Calculated properties

Sr8Ru15As16 [P-4m2, #115]; DFT (r2SCAN); magnetic moment 0.00 Bohr magnetons per atom
Pb2AcBr2F5 [P6_3/mmc, #194], (0001) face; r2SCAN+rVV10; VBM depth below vacuum 7.23 eV
SrLa2Al3O9 [P-3m1, #164], (21-31) face; DFT (r2SCAN); surface energy σ 1.42 J m⁻²
Ca2NiF6 [P-3, #147]; r2SCAN+U+rVV10; density ρ 4.14 g cm⁻³; formation energy ΔEcp relative to the most competing phases 29 meV/atom
MgCd2O3 [Cmc2_1, #36]; DFT (r2SCAN); ΔHf -1.74 eV per atom
Cu6GaGe [R-3m, #166], (10-10) face; DFT (r2SCAN); E_vac − EF 4.65 eV
Ca6FeCrN6 [Amm2, #38]; DFT (r2SCAN); magnetic moment 0.00 Bohr magnetons per atom
Cu3Ta4O12 [Immm, #71]; hybrid DFT (HSE06); ΔHf -2.28 eV per atom
CsLi2Sb [P-3m1]; r2SCAN+rVV10; density ρ 3.66 g cm⁻³; E_coh 2.33 eV per atom
YZr15O12N13 [R3, #146], (11-20) face; DFT (r2SCAN) (remark: may be polar); surface energy σ 1.54 J m⁻²
Al3UMo4O20 [P-1]; r2SCAN+U; ΔHf -2.38 eV per atom
Cu4Be [P4/mmm, #123]; DFT (r2SCAN); volume 10.7 A^3/atom
La3Fe2Sb6 [Cmme]; DFT (r2SCAN); calculated band-gap energy 0.00 eV
Cs2NdScTe4 [Pmma]; hybrid DFT (HSE06) (remark: 4f levels left out); calculated band-gap energy 1.75 eV
LaPdSe [P6_3/mmc, #194]; DFT-PBEsol; ΔHf -1.28 eV per atom
Sr8Sn7TeO24 [P-1]; r2SCANh; magnetic moment 0.00 Bohr magnetons per atom
CsGa(SeO4)2 [R-3, #148]; r2SCAN+rVV10; bulk modulus B 32 GPa
ZnAlSbTe [Pmn2_1, #31]; G0W0@r2SCAN; onset energy of fast electron-initiated impact ionization (G0W0) 5.1 eV; onset energy of fast impact ionization for holes (G0W0) 5.0 eV; one-shot GW lifetime of electrons 15 eV above the bottom of the conduction band 0.47 fs; calculated G₀W₀ QP energy gap taken as input to the ionization rates 2.42 eV
Co2(SeO3)(TeO3) [R3]; r2SCAN+U+rVV10; maximum local moment m_max 2.59 μB; saturation magnetic polarisation Js 0.00 T; FM stabilisation energy against the most favourable competing order -5 meV per magnetic atom
NaBa2Y3Ag3Te9 [Cmcm, #63], (010) face; DFT (r2SCAN); E_vac − EF 3.50 eV
Mo2Si2Te7 [C2, #5]; r2SCAN+rVV10; bulk modulus B 25 GPa
SnGe4Si3 [P-43m]; DFT (r2SCAN); magnetic moment 0.00 Bohr magnetons per atom
Na4Li2RhSb4 [P4/mnc]; r2SCAN+rVV10; volume 22.3 A^3/atom
Pt2Si3 [R3m]; DFT (r2SCAN); calculated band-gap energy 0.00 eV
BiTeOF7 [Cc, #9]; hybrid DFT (HSE06); magnetic moment 0.00 Bohr magnetons per atom
MgZn5Ti12O30 [P1, #1]; DFT (r2SCAN); shear modulus 68 GPa; modulus of elasticity 180 GPa
Cu2ZnSiTeSe3 [Cm], (001) surface; DFT (r2SCAN) (remark: may be polar); surface energy σ 0.87 J m⁻²
BaZr6Pb [Cmcm, #63]; DFT-PBEsol; volume 26.2 A^3/atom
RhZnP [Pnma, #62], (111) face; DFT (r2SCAN); E_vac − EF 4.80 eV
V4Os [P4_2/mmc, #131]; DFT (r2SCAN); mean formation energy of a set of vacancies 2.99 eV
cubic ZnIn2S4 [Fd-3m, #227]; r2SCAN+rVV10; density ρ 4.72 g cm⁻³; formation energy ΔEcp relative to the most competing phases -9 meV/atom; E_coh 3.59 eV per atom [observed: density 4.74 g/cm³ (spinel, prepared at 40 kbar and 670 K, quenched)]
PaNi5 [F-43m, #216]; DFT (r2SCAN); density ρ 11.23 g cm⁻³; formation energy ΔEcp relative to the most competing phases 19 meV/atom; E_coh 5.28 eV per atom; DOS at EF 0.83 per eV per atom